First-principles data

## Co [P63/mmc], (0001) cleavage through a layer of substitutional Li on Co sites, lithium sheet concentration 4.78/nm², equivalent to 1 in every 4 primitive planar cells, neutral supercell, split at an interlayer distance of 1.98 Å
DFT (PBEsol) results
traction (at a rigid opening of 0.25 Å): 25.0 GPa
traction (at a rigid opening of 0.45 Å): 31.9 GPa
traction (at a rigid opening of 0.55 Å): 32.6 GPa
traction (at a rigid opening of 0.65 Å): 32.0 GPa
traction (at a rigid opening of 0.9 Å): 28.0 GPa
traction (at a rigid opening of 1.4 Å): 17.1 GPa

## Al [Fm-3m], (111) cleavage through a layer of substitutional Ta on Al sites, tantalum sheet concentration 3.63/nm², equivalent to 1 in every 4 primitive planar cells, neutral supercell, split at an interlayer distance of 2.30 Å
r2SCAN meta-GGA results
traction (at a rigid opening of 2.2 Å): 2.97 GPa

## Cu [Fm-3m], (111) cleavage through a layer of substitutional Ca on Cu sites, calcium sheet concentration 4.52/nm², equivalent to 1 in every 4 primitive planar cells, neutral supercell, split at an interlayer distance of 2.06 Å
r2SCAN meta-GGA results
traction (at a rigid opening of 2.2 Å): 3.39 GPa

## Si [Fd-3m], (111) cleavage through a layer of interstitial H, H coverage of the plane 7.8 atoms nm⁻² or 1 per primitive 1×1 cell, no net cell charge, cleavage through a 2.36 Å interlayer gap
r2SCAN meta-GGA results
remark: the guests' form in the crystal is probably only metastable
traction (at a rigid opening of 2.2 Å): 0.28 GPa

## Ru [P63/mmc], decohesion between adjacent (11-20) planes, cut across the 1.35 Å interlayer gap
r2SCAN meta-GGA results
remark: r2SCAN probably overstates the clean faces' magnetism
traction (at a rigid opening of 0.15 Å): 24.2 GPa
traction (at a rigid opening of 0.3 Å): 37.3 GPa
traction (at a rigid opening of 0.45 Å): 43.4 GPa
traction (at a rigid opening of 0.6 Å): 45.2 GPa
traction (at a rigid opening of 0.8 Å): 43.8 GPa
traction (at a rigid opening of 1.05 Å): 38.8 GPa